Calculated properties

Task: estimate the rev-vdW-DF2 result for CH₂CHCH₂O/Cu(111).
Answer: closest O(ads)–Cu(surf) contact 2.01 Å, maximum C–H bond distance in the adsorbate 1.10 Å, longest C–C bond in the adsorbed species 1.50 Å and C–O bond length in the adsorbate 1.44 Å